DFT results

compound  space group  case  functional  remark  result
gas-phase dissociative ionization e⁻ + SiH(NEt2) → SiH + NEt2⁺ (rearranged) + 2 e⁻  -  -  CCSD(T)//ωB97X-D3(BJ)  not checked against measurements  thermochemical reaction threshold ΔE(0 K) 9.20 eV
gaseous FeCl3  -  -  PBE0-D3(BJ)  -  electric dipole moment 0.00 D; energy of the highest occupied molecular orbital -9.17 eV; theoretical frontier orbital energy gap 4.22 eV; zero-point correction 9.7 kJ/mol; standard-state entropy at 298 K 342 J/(mol K); harmonic frequency of the strongest IR band 475 cm-1
amorphous In-Ga-Zn-O (In:Ga:Zn = 4:1:1)  -  O atom (bonded to 2 In and 2 Ga; 3.85 Å from the defect) at an O vacancy (charge +2; the missing O was bonded to 4 In; nearest metals In at 2.3 Å, In at 2.3 Å, In at 2.5 Å, In at 2.6 Å and Ga at 3.7 Å)  LAK on r²SCAN geometries  such values missed their lab check; a learned potential made the glass; the sign means little, as η is near 1  ¹⁷O quadrupolar coupling constant C_Q -2.44 MHz
BFI + I⁺ + 2e⁻ channel in the electron ionization of gas-phase BFI2  -  -  CCSD(T)//ωB97X-D3(BJ)  not checked against measurements  thermochemical reaction threshold ΔE(0 K) 13.58 eV
the reaction Al(CH3)2* → Al(CH3)* + CH3* on Al-terminated Al3Ti(110)  -  -  RPBE//rev-vdW-DF2  this method puts whole depositions too far uphill  ΔrE for separately adsorbed species -0.04 eV
sphalerite-type GaN with Sc occupying 50% of the cation sublattice  -  zero pressure, one Ga24Sc24N48 SQS  HSE06 on r²SCAN+rVV10 geometries  not checked against measurements  energy above the wurtzite phase 63.9 meV per formula unit
gas-phase dissociative ionization e⁻ + SiBr(OMe)2 → Si(OMe)2⁺ + Br + 2 e⁻  -  -  B2GP-PLYP-D3(BJ)//ωB97X-D3(BJ)  not checked against measurements  thermochemical reaction threshold ΔE(0 K) 10.49 eV
the gas-phase dissociative ionization e⁻ + TiCl3I → TiCl3⁺ + I + 2 e⁻  -  -  CCSD(T)//ωB97X-D3(BJ)  not checked against measurements; some of this molecule's thresholds have a large triples correction  thermochemical reaction threshold ΔE(0 K) 11.34 eV
Ta diffusion in bulk fcc Cu  -  -  DFT (PBEsol)  the same calculation in r2SCAN missed its lab check  Arrhenius activation energy for diffusion, including any point-defect formation term 1.97 eV
wz-CoO(0001) with 5.7 bridging OH nm⁻², as a model of the native oxide on cobalt  -  HfCl4 adsorbed on a full inhibitor layer of acetylacetone (enol) (bound by Hacac + OH* → C5H7O2* + H2O; 2.8 per nm²), less one molecule per cell,, 1.40 nm² periodic slab, gas held at 10 Pa  transition-state theory on r²SCAN+rVV10  not checked against measurements; with estimated vibrations  log10 of the equilibrium fractional coverage by the intact molecule at 250 °C, ignoring reactions 0.0
Be–Cr pair (neutral atoms, isolated)  -  lowest-energy electronic solution found, classical scattering integral over the repulsive part of the pair potential, Cr impact on Be at rest, energy as E_lab  scalar-relativistic r²SCAN  not checked against measurements  elastic stopping cross section at 677 eV 289 eV Å²; elastic stopping cross section at 2031 eV 457 eV Å²; elastic stopping cross section at 6770 eV 621 eV Å²; elastic stopping cross section at 20309 eV 719 eV Å²
intermetallic Al3Sc  No. 221  self-supporting film (orientation (111), thickness 0.71 nm), 3 ML, T = 300 K, I ∥ [10-1]  DFT (r2SCAN)  not checked against measurements; very sensitive to the Fermi level  ballistic electrical conductance per unit transverse length 2.94 G₀/nm; ballistic conductance per unit cross-sectional area 0.321 ×10¹⁵ S/m²; ballistic conductance per area normalized to the bulk value 0.562; bulk-normalized conductivity (CRTA, same τ as bulk) 0.252
magnesium- and niobium-codoped wurtzite GaN, with 4.17% and 2.08% of cation sites occupied, respectively  -  stress-free, single Ga45Mg2NbN48 special quasirandom structure, collective polarization reversal through the hexagonal-BN-like intermediate  DFT (PBEsol)  not checked against measurements  switching barrier Eb 409.9 meV per formula unit; ΔE between final and initial polarization states, E_final − E_initial, with dopants kept on their original sites 0.4 meV per formula unit; half of the polarisation reversal 2P_s along the c-axis 132.1 μC/cm2
trisilylamine adsorbed on 4H-SiC(0001), with one H on each top Si atom  -  1.02 intact molecules per nm²  r²SCAN+rVV10  not checked against measurements  adsorption energy E_ads (negative = exothermic) -0.33 eV
gas-phase dissociative ionization e⁻ + GaCl(OEt) → Ga(OEt)⁺ + Cl + 2 e⁻  -  -  r²SCAN-D4//ωB97X-D3(BJ)  not checked against measurements  thermochemical reaction threshold ΔE(0 K) 11.17 eV
gas-phase dissociative attachment (e + SiH3(OH) → OH⁻ + SiH3)  -  -  PBE0-D3(BJ)//ωB97X-D3(BJ)  not checked against measurements  thermochemical reaction threshold ΔE(0 K) 3.43 eV